## amorphous gallium zinc oxide with an atomic Ga:Zn ratio of 1:2, O atom (bonded to 4 Zn; 3.13 Å from the defect) at interstitial H (charge -1; as a hydroxyl; nearest metals Zn at 2.4 Å, Zn at 2.6 Å, Zn at 2.6 Å, Zn at 2.6 Å and Zn at 2.7 Å)
r2SCAN meta-GGA results
remark: such values missed their lab check; a learned potential made the glass; metals trap two of the electrons, and in HSE06 such forms are almost never as stable as charge +1; includes a lasting rearrangement of the glass
electric quadrupole coupling constant C_Q of the O-17 nucleus: 1.55 MHz
η_Q: 0.75

## amorphous In-Ga-Zn-O (In:Ga:Zn = 2:3:1), O atom (bonded to 3 Ga at 1.81 to 2.11 Å), undefected host, quenched structure no. 7
r2SCAN meta-GGA results
remark: such values missed their lab check; a learned potential made the glass
electric quadrupole coupling constant C_Q of the O-17 nucleus: 5.38 MHz
η_Q: 0.30